When holes in monoclinic PdBr2 [C2/c] is calculated with r²SCAN + spin-orbit coupling (remark: The undoped crystal's own electrons and holes change the coefficient by 10 μV/K or more up to 10¹⁸ per cm³ at 600 K and up to 10¹⁹ at 900 K, and the second set's often at heavier doping and lower temperature too. Those values, of which some even have their sign reversed, hang on the gap, and on giving electrons and holes the same relaxation time. r2SCAN usually makes a gap too narrow. HSE06 gives these bands a gap of 1.84 eV), the Seebeck coefficient (1e+18 cm⁻³ doping, 900 K) is -302 uV/K, the Seebeck coefficient (1e+19 cm⁻³ doping, 900 K) is 188 uV/K, the Seebeck coefficient (1e+20 cm⁻³ doping, 900 K) is 380 uV/K and the Seebeck coefficient (1e+21 cm⁻³ doping, 900 K) is 201 uV/K.
We ran HSE06 + spin-orbit coupling on tetradymite Bi2Te2S and found that its intrinsic carrier concentration at 300 K is 9.4e+16 cm^-3, its intrinsic carrier concentration at 600 K is 2.1e+18 cm^-3 and its intrinsic carrier concentration at 900 K is 9.1e+18 cm^-3.
When monoclinic CoSrN3 [C2/m] is calculated with DFT-HSE06, the clamped-ion dielectric permittivity ε(∞) is 5.79, the optical refractive index is 2.41, the double refraction is 1.320, the normal-incidence reflectivity from ε∞ is 0.171 and the high-frequency polarizability α∞ is 12.2 Å³ per formula unit.
When MnGe2Se4 [R-3m] (at 600 K) is calculated with r²SCAN+rVV10, the frequency at which the normalised accumulated lattice thermal conductivity for 100 nm crystallites reaches 50% is 67 cm⁻¹ and the frequency at which the normalised accumulated lattice thermal conductivity for 100 nm crystallites reaches 90% is 104 cm⁻¹.